Computed values

(110)-oriented Si slab with one Si-H bond per top atom, to which 1.6 HCl per nm² is then added, recoil ejection of Cl from the surface, T = 0 K, cell area A = 1.25 nm², outward recoil ⊥ surface, outermost Cl bound to 1 surface Si by r2SCAN meta-GGA (remark: Bader's method divides the host's own bonds unreliably) -> mean Bader charge of the Si bonded to it (before the kick) 1.86 e